Calculations on a slab cut parallel to the (010) plane of PdMgF4 (film thickness ca. 13 Å, Miller indices {110} in the underlying tetragonal lattice, Cl substitution at the outermost F positions) with r2SCAN meta-GGA yield a workfunction of 7.36 eV.